crystal  symmetry  method  formation energy per atom [eV atom⁻¹]
NdNbO₄ (neodymium niobate)  P2/c  r²SCANh  -3.42
RbTiO(NO₃)₃  P2₁  r²SCAN+rVV10  -1.16